Computed values

Compound & Space group & Method & Remark & Formation energy referenced to the P42/m phases of La2Pd2O5 and Y2Pd2O5 [meV/atom] \\
\hline
LaYPd2O5 & Pm & HSE06 & doubtful: it includes the strain energy of another functional's geometry & 9.304 \\
La3O10Pd4Y & Pm & WC & doubtful: it includes the strain energy of another functional's geometry & 5.375 \\